crystal; symmetry; case; method; remark; isotropic ¹¹⁵In hyperfine coupling a [MHz]; axial ¹¹⁵In hyperfine coupling b (A∥ = a + 2b) [MHz]
zinc-blende InP; F-43m; magnesium–phosphorus complex (MgIn–PIn), charge 0, spin 1/2, about C1 symmetry, nucleus: In with 4 P at 2.54 to 2.61 Å, 6.43 Å from the atom with the most spin; PBEsol on HSE06 geometries; the isotropic part lacks core polarization; 134; 5.66